Formula; Space group; System; Theory; Average Ni 2p3/2 binding energy (core-hole method) [eV]; Site-to-site spread in Ni 2p3/2 binding energy (max − min) [eV]
Ni2Pd3; P4/m, tetragonal; element: Ni; r2SCAN, with a core hole; 851.49; 0.00